rhombohedral Sc<sub>3</sub>In<sub>3</sub>HfSe<sub>8</sub> in R-3m | r²SCAN+rVV10 | E<sub>form</sub>: -1.40 eV per atom
tetragonal HfMnRh<sub>2</sub> in P4/mmm | DFT-r2SCAN | E<sub>form</sub>: -0.79 eV per atom
tetragonal La<sub>4</sub>ScSb<sub>5</sub> in I4/mmm | r²SCAN+rVV10 | E<sub>form</sub>: -1.38 eV per atom
orthorhombic InNbTeO<sub>5</sub>(TeO<sub>3</sub>) in Pca2<sub>1</sub> | DFT-r2SCAN | E<sub>form</sub>: -1.79 eV per atom
orthorhombic Ba<sub>2</sub>Pd<sub>2</sub>Si in Fdd2 | DFT-r2SCAN | E<sub>form</sub>: -0.68 eV per atom
monoclinic Fe<sub>9</sub>Rh<sub>3</sub>B<sub>4</sub> in Pm | DFT-r2SCAN | E<sub>form</sub>: -0.20 eV per atom
triclinic Ta<sub>3</sub>Nb<sub>2</sub>Au<sub>2</sub> in P-1 | DFT-r2SCAN | E<sub>form</sub>: -0.04 eV per atom
Ca6Cu2Al in Immm | DFT-r2SCAN | E<sub>form</sub>: -0.09 eV per atom
hexagonal Gd<sub>3</sub>NiGa<sub>5</sub> in P-62m | DFT-r2SCAN | E<sub>form</sub>: -0.68 eV per atom
orthorhombic Sr<sub>2</sub>PtAuAl<sub>4</sub> in Amm2 | DFT-r2SCAN | E<sub>form</sub>: -0.73 eV per atom
tetragonal HgZnCl<sub>2</sub> in I4/mcm | r²SCAN+rVV10 | E<sub>form</sub>: -0.91 eV per atom
α-LuAlB<sub>4</sub> | DFT-r2SCAN | E<sub>form</sub>: -0.54 eV per atom
FeOsZn in P4/nmm | DFT-r2SCAN | E<sub>form</sub>: 0.09 eV per atom
Ta6WFe5 in Cmmm | DFT-r2SCAN | E<sub>form</sub>: -0.03 eV per atom
Y5PdZn4 in P4/mmm | DFT-r2SCAN | E<sub>form</sub>: -0.49 eV per atom
tetragonal Ta<sub>2</sub>FePd<sub>9</sub> in P4/mmm | DFT-r2SCAN | E<sub>form</sub>: -0.36 eV per atom